wurtzite Al₀.₇₅Sc₀.₂₅N with Ca on 12.5% of the cation sites and compensating vacancies on 4.17% of the N sites, stress-free, one quasi-random Al30Sc12Ca6N46 cell / r2SCAN+rVV10 / ECN of Al 3.8 / d_mean(Al), bond length 1.900 Å / ECN of Ca 3.5 / d_mean(Ca), bond length 2.289 Å / ECN of Sc 4.0 / d_mean(Sc), bond length 2.104 Å
α-cristobalite SiO₂(101) slab with single (Q3) silanols at a coverage of 4.9 nm⁻², N atom (in C8H21HfN2O; bonded to 2 C and Hf; one of 2 alike) of the adsorbed product of the step O-Hf(NEt2)3* + H2O → O-Hf(NEt2)2(OH)* + HNEt2 (earlier: Hf(NEt2)4 binds at O-H and loses NEt2 as HNEt2), coverage 0.61 per nm² / PBEsol ΔSCF on r2SCAN+rVV10 geometries (remark: its lab check passed, but had no case like this; the product may have lower forms) / N 1s core-level binding energy (CLBE, from the surface's pre-adsorption vacuum level, aligned to one measured peak) 402.76 eV